{"compound": "CsCl-type VRu", "system": "Zr incorporated on the vanadium sublattice, sublattice concentration 1/16", "method": "r²SCAN", "substitution energy [eV]": -0.16}
{"compound": "AuCu14Zn", "space_group": "Amm2", "system": "neutral C interstitial, pure-element reservoirs, 48-atom supercell", "method": "PET-OMAD-S (machine-learned potential)", "defect formation enthalpy ΔH_f [eV]": 2.29}
{"compound": "FeCo4Ni2", "space_group": "R3m", "system": "(11-20) face, 6.1-Å-thick slab", "method": "MACE-MPA-0 (machine-learned potential)", "surface energy [J m-2]": 2.46}
{"compound": "Nb2VCr", "space_group": "C2", "method": "r²SCAN", "polycrystalline transverse sound velocity [km/s]": 2.364, "elastic-constant Debye temperature T_D [K]": 321.1}
{"compound": "CrZn4", "system": "(110) surface slab, ~13 Å thick ({210} of the parent cubic lattice), outermost Zn replaced by Ag", "method": "GGA-PBEsol", "work function [eV]": 4.29}
{"compound": "Cr3Pd2", "system": "(110) surface slab, t ≈ 8 Å, outermost Cr atoms replaced with Fe", "method": "r²SCAN", "remark": "doubtful", "DOS within ~0.2 eV of E_F [states/eV per atom]": 0.813, "spin polarization near E_F [%]": 33.58, "max. atomic spin moment m_s [Bohr magnetons]": 3.574}
{"compound": "Mg6RhAg", "space_group": "I4/mmm", "system": "(100) surface, 4.6 Å film", "method": "r²SCAN", "work function [eV]": 3.62}
{"compound": "MoSiC2", "space_group": "R3m", "system": "(11-20) face, 7.7-Å-thick slab", "method": "r²SCAN", "average nearest-neighbour interatomic distance [angstrom]": 1.883, "slab thickness between the outermost nuclei [angstrom]": 6.468, "closest atom–atom distance [angstrom]": 1.797}
{"compound": "Ba5SrMg4", "space_group": "P4/mmm", "system": "Sn incorporated on the Mg sublattice (site 1 of 2), sublattice concentration 1/16", "method": "PET-OMAD-S (machine-learned potential)", "substitution energy [eV]": -1.39}
{"compound": "Hf2ZrRu3Ge2Si", "space_group": "Amm2", "method": "HSE06", "cell volume per atom [Å³/atom]": 15.9}
{"compound": "Na2PtS2", "space_group": "Immm", "system": "(0 1 0) face, 6.6-Å-thick slab", "method": "mTASK", "E_vac − E_CBM [eV]": 2.32}
{"compound": "beta-RhBi2", "system": "(1 1 0) face, 9.7-Å-thick slab", "method": "GGA-PBEsol", "DOS within ~0.2 eV of E_F [states/eV per atom]": 0.422}
{"compound": "Pb7SnS8", "space_group": "P4/mmm", "method": "r²SCAN", "lattice parameter a [angstrom]": 5.961, "c [angstrom]": 11.92}
{"compound": "LaOs2B2", "space_group": "Fddd", "system": "neutral B monovacancy, 30 atoms per supercell", "method": "r2SCAN+SOC", "DOS within ~0.4 eV of E_F [states/eV per atom]": 0.469}
{"compound": "MgZnS2", "space_group": "P3m1", "system": "(11-20) surface, 9.7 Å film", "method": "r²SCAN", "E_vac − E_CBM [eV]": 2.97}
{"compound": "Au6GeBi2", "space_group": "P-3m1", "method": "LDA", "DOS within ~0.2 eV of E_F [states/eV per atom]": 0.331}